{"compound": "bare amorphous Al2O3", "system": "(dimethylamino)trimethylsilane adsorbed, 1.11 nm² cell, gas at 10 Pa", "method": "transition-state theory on optB88-vdW//r²SCAN+rVV10", "remark": "not checked against measurements; one patch of a glass that a learned potential made", "lg θeq for molecular adsorption at 250 °C, with no reactions considered": 0.0}
{"compound": "bare Ru(0001)", "system": "HfCl4 adsorbed on a full inhibitor layer of butylphosphonic acid (bound by BuPO3H2 → PC4H10O3* + ½ H2; 5.7 per nm²), 1.57 nm² cell, gas at 10 Pa", "method": "transition-state theory on optB88-vdW//r²SCAN+rVV10", "remark": "not checked against measurements; the reference layer relaxed to a lower form; with estimated vibrations", "lg θeq for molecular adsorption at 250 °C, with no reactions considered": -6.9}